First-principles data

We ran DFT (PBEsol) on cubic MgIrAgIn(110) in F4̄3m, #216 (4.6 Å thick) and found that its work function is 4.0 eV.
When the (11-20) surface of Hf2CSb in R-3m (8.5 Å film) is calculated with DFT (PBEsol), the work function is 4.1 eV.
When a (111) surface slab of Cu₂P (thickness ≈ 12 Å, Ir substituted for the outermost Cu) is calculated with DFT (PBEsol), the work function is 5.2 eV.
When tetragonal Zr₃Au(110) in P4/mmm, #123 (6.8 Å thick) is calculated with HISS+SOC, the work function is 3.8 eV.
We ran HSE06 hybrid DFT on cubic UB₁₂(001) in Fm3̄m, #225 (3.7 Å thick) and found that its work function is 5.1 eV. Experiment gives UB12 (Fm-3m) a work function of 2.89 eV (extrapolated to 0 K from linear high-temperature dependence).
We ran HSEsol+SOC on trigonal HfTiNbN₃(112̄0) in P3m1, #156 (6.2 Å thick) and found that its work function is 3.2 eV.
We ran r2SCAN meta-GGA on a (101) surface slab of ScTa₂Ga₄ (thickness ≈ 13 Å, indices referred to the ordered cell) and found that its work function is 4.6 eV.
When hexagonal Nb₄AgSnC₂(112̄0) in P6̄m2, #187 (6.3 Å thick) is calculated with r2SCAN meta-GGA, the work function is 3.7 eV.
When the (110) surface of Mn2ZnGa in Fm-3m (8.3 Å film) is calculated with DFT (PBEsol) (remark: doubtful: this method may have relaxed the cell to another structure than the given one), the work function is 4.8 eV.
We ran HSE06 hybrid DFT on monoclinic Mg₃Ag₂Ga₉(100) in C2/m, #12 (12.0 Å thick) and found that its work function is 4.0 eV.
We ran DFT (PBEsol) on tetragonal NdRh₂Ge₂(100) in I4/mmm, #139 (4.1 Å thick) and found that its work function is 4.1 eV.
When orthorhombic ScGe₂(001) in Cmcm, #63 (7.6 Å thick) is calculated with BEEF-vdW, the work function is 4.3 eV.